{"compound": "silicon (Si)", "system": "nickel substitutional (Ni_Si), charge -2, spin 1, about C3v symmetry, nucleus: Si with 4 Si at 2.36 Å, 5.9 Å from the atom with the most spin, mean of 6 alike", "method": "HSE06 hybrid DFT", "remark": "the isotropic part lacks core polarization", "isotropic ²⁹Si hyperfine parameter A_iso [MHz]": -12.1, "²⁹Si dipolar hyperfine coupling T (A∥ = a_iso + 2T) [MHz]": -1.35}